Calculated properties

Calculations on Co3Ag2Cu3 [P3m1] with MACE-MPA-0 (machine-learned potential) yield a Hill-averaged shear modulus G_H of 45.46 GPa, a Young's modulus (Voigt–Reuss–Hill average) of 122.1 GPa, an elastic stiffness coefficient c11 of 218.1 GPa, an elastic stiffness coefficient c12 of 117.7 GPa, an elastic stiffness coefficient c13 of 71.08 GPa and an elastic stiffness coefficient c33 of 213.2 GPa.

With DFT (r2SCAN), we obtain for the CdHg₂Zn₂Se₅ (010) surface [Imm2, no. 44] (4.2 Å film) a theoretical band gap E_g of 1.66 eV.

With DFT (PBEsol), we obtain for the (101) surface of Fe2PtPdNi2 [P4/mmm] (5.1 Å film) a theoretical band gap E_g of 0.00 eV.

Calculations on Mg₄Zr₅ [I4/mmm, no. 139] with hybrid DFT (HSE06) yield a density of electronic states g(E) within roughly 0.2 eV on either side of the Fermi level of 0.854 states/eV per atom.

With DFT (PBEsol), we obtain for Mg₄NbRh₅ [P4/mmm, no. 123] a formation energy from the elements of -0.44 eV/atom.

Calculations on a Ni-on-Cu substitution in Cu₂CrGaO₄ [C2/m, no. 12] (1 in 8) with hybrid DFT (HSE06) (remark: doubtful: it includes the strain energy of another functional's geometry) yield a ΔE_sub of 0.01 eV.

Calculations on a neutral Al vacancy in Hf₂Ga₂Al [P4/mbm, no. 127] (40-atom cell) with DFT (r2SCAN) yield a density of electronic states g(E) within roughly 0.4 eV on either side of the Fermi level of 0.390 states/eV per atom.

With OFR2, we obtain for a neutral Pd vacancy (site 2 of 3) in Ca4RhPd3 [P4/mmm] (32-atom cell) a density of electronic states g(E) within roughly 0.4 eV on either side of the Fermi level of 0.394 states/eV per atom.

With DFT (r2SCAN), we obtain for Y₃Ag₂PdSi₂Ge [Amm2, no. 38] a mean interatomic distance between palladium and its 12 nearest neighbouring atoms of 3.014 Å.

With hybrid DFT (HSE06), we obtain for Ti₅Ru₄Cu [P4/m, no. 83] a density of electronic states g(E) within roughly 0.2 eV on either side of the Fermi level of 0.455 states/eV per atom.

With r2SCAN+D3(BJ), we obtain for a N-on-O substitution (14-fold site) in Ba₃GaO₅ [I4/mcm, no. 140] (1 in 20) a ΔE_sub of 5.14 eV.

With MACE-MPA-0 (machine-learned potential), we obtain for a neutral C interstitial in LaRu [P63/mmc] (32-atom cell, from the pure elements) a defect formation enthalpy ΔH_f of 0.45 eV.